{"formula": "Ti5CuSb2", "sg": "I4/mcm", "case": "(110) surface", "xc": "r²SCAN", "work function [eV]": 4.2}
{"formula": "LiCaN", "sg": "Pnma, #62", "case": "(100) facet", "xc": "r²SCAN", "surface energy [J/m²]": 0.9}
{"formula": "Tb3Cu4Sn4", "sg": "Immm", "case": "(011) surface", "xc": "r2SCAN+rVV10", "work function [eV]": 4.0}
{"formula": "Au2SnSeS2", "sg": "Cmc21, #36", "case": "(100) facet", "xc": "r2SCAN+rVV10", "surface energy [J/m²]": 0.2}
{"formula": "Ag4Bi2O5", "sg": "Pnna, #52", "xc": "derived from G0W0 from HSE06", "widening of HSE06's gap by G0W0 [eV]": 0.29}
{"formula": "Cd3BeTe4", "sg": "P-43m, #215", "xc": "HSE06, with r2SCAN's spin-orbit correction", "theoretical band gap in the cell [eV]": 1.84}
{"formula": "CuIn3Sb2Te2", "sg": "P-4m2, #115", "xc": "r²SCAN", "formation energy [eV per atom]": -0.3}
{"formula": "HgIn2Te2", "sg": "Ibam, #72", "case": "(100) facet", "xc": "r²SCAN", "remark": "perhaps lowered by a distortion", "surface energy [J/m²]": 0.0}
{"formula": "Sr6HfSe8", "sg": "Fm-3m, #225", "xc": "r2SCAN+rVV10", "volume [Å³ per atom]": 31}
{"formula": "B5H9", "sg": "I4mm, #107", "xc": "r²SCAN", "shear modulus [GPa]": 2, "Young's modulus [GPa]": 5}
{"formula": "BaV10O17", "sg": "C2/c, #15", "xc": "r2SCAN+U", "density [g/cm³]": 5.03, "energy above competing phases [meV/atom]": -3}
{"formula": "Ti2TaSn", "sg": "Cmcm", "case": "(110) surface", "xc": "r²SCAN", "work function [eV]": 4.1}
{"formula": "stannite CuZn2GaSe4", "sg": "I-42m, #121", "xc": "r²SCAN", "volume [Å³ per atom]": 22}
{"formula": "RbLiTe", "sg": "P4/nmm", "xc": "HSE06", "theoretical least direct gap [eV]": 3.20, "theoretical band gap with spin-orbit coupling [eV]": 2.88}
{"formula": "BeWO4", "sg": "P2/c, #13", "xc": "r²SCAN", "density [g/cm³]": 6.78, "energy above competing phases [meV/atom]": 138, "cohesive energy [eV/atom]": 6.25}
{"formula": "hexagonal Mg3BN3", "xc": "r²SCAN", "formation energy [eV per atom]": -1.0}
{"formula": "MnZn2Ga", "sg": "P4/mmm", "xc": "r²SCAN", "bulk modulus [GPa]": 91}
{"formula": "double perovskite Ba2InNbO6", "xc": "HSE06", "theoretical least direct gap [eV]": 5.21}
{"formula": "TiMoN2", "sg": "P63/mmc", "xc": "r²SCAN", "magnetic moment [μB per atom]": 0.0}
{"formula": "TmMnO3", "sg": "Pnma", "xc": "r2SCAN+U", "formation energy [eV per atom]": -3.1}
{"formula": "AgCuF3", "sg": "P21/c, #14", "xc": "r2SCAN+U+rVV10", "largest atomic moment [μB]": 0.79, "magnetisation [T]": 0.00, "lead of parallel spins over the best other order [meV per magnetic atom]": -16}
{"formula": "P2Cl4", "sg": "P21/c, #14", "case": "(10-1) facet", "xc": "r2SCAN+rVV10", "surface energy [J/m²]": 0.1}
{"formula": "Hg3ZnS4", "sg": "P-43m", "xc": "r²SCAN", "theoretical least direct gap [eV]": 0.40}
{"formula": "Nd3P2Te", "sg": "P-3m1", "xc": "r²SCAN", "density [g/cm³]": 6.20, "energy above competing phases [meV/atom]": -8, "states at Fermi level [per eV per atom]": 0.23}